DFT results

Crystal, System, Theory, Remark, Core-level Ti 2p binding-energy shift (relative to the same atom without the defect) [eV]
"orthorhombic Hf0.5Zr0.5O2 slab between the (111) surfaces of two TiN electrodes, with a further 5.6 O atoms per square nanometre", Ti atom (bonded to 4 N at 2.08 to 2.12 Å and 2 O at 2.17 to 2.41 Å; bonded to the added N; in the electrode's outer plane that the polarization points away from) at N on O's site (1.3 Å outside the electrode's outer plane that the polarization points away from) in a stack, r²SCAN ΔSCF, atoms' shifts narrowly missed their lab check; one small model of the interface; the oxide has a head-to-head domain wall, 0.01